Simulation summary

Formula, Symmetry, Case, Functional, Remark, Result, measured
Sn2CGe, P-4m2, at 1.5 GPa, LDA, -, density of states at the Fermi level 0.082 states/eV per atom, -
orthorhombic TiTa3C4, "Pmmm, No. 47", -, optB88-vdW, "doubtful: the k-mesh, or the interpolation on it, may be too coarse", density of states at the Fermi level 0.358 states/eV per atom, -
hexagonal NbMoS2Se2, "P-6m2, No. 187", at 6 GPa, TPSS, -, density of states at the Fermi level 0.549 states/eV per atom, -
trigonal PbSiGe2, "P3m1, No. 156", -, LDA, -, density of states at the Fermi level 0.239 states/eV per atom; mean Fermi velocity 4.490 10⁵ m/s, -
trigonal NbSn2S3Se3, "P3m1, No. 156", "-4.5% biaxial strain in the (0001) plane, other dimensions held", rev-vdW-DF2, -, "density of states at the Fermi level 0.278 states/eV per atom; energy relative to the unstrained cell 49.85 meV/atom; mean in-plane stress, positive in tension -8.393 GPa", -
bcc Ta, -, -, RPBE, -, density of states at the Fermi level 1.326 states/eV per atom; mean Fermi velocity 5.934 10⁵ m/s, -
monoclinic Zr2Nb3C2N3, "Cm, No. 8", -, GGA-PBE, doubtful, density of states at the Fermi level 0.338 states/eV per atom, -
hexagonal MnS, "P6_3/mmc, No. 194", at 6 GPa, LDA, -, density of states at the Fermi level 0.330 states/eV per atom; largest spin moment on one atom 2.916 μB, "MnS (α, Fm-3m) at ambient pressure: ordered moment = 5 μB (for Mn, low temperature, neutron diffraction)"
monoclinic HfTi2NiSi4, "Pm, No. 6", at 20 GPa, WC, -, density of states at the Fermi level 0.436 states/eV per atom, -
tetragonal TiNi, "P4/nmm, No. 129", "+3% biaxial strain in the (001) plane, other dimensions held", r²SCAN, -, density of states at the Fermi level 1.445 states/eV per atom; mean Fermi velocity 1.865 10⁵ m/s, -
B11 TiCu, -, "+1% biaxial strain in the (100) plane, other dimensions held", GGA-PBEsol, -, "density of states at the Fermi level 0.631 states/eV per atom; mean Fermi velocity 3.850 10⁵ m/s; energy relative to the unstrained cell 1.867 meV/atom; mean in-plane stress, positive in tension 3.055 GPa", -
rhombohedral ScNbC2, "R-3m, No. 166", -, r²SCAN, -, density of states at the Fermi level 0.134 states/eV per atom, -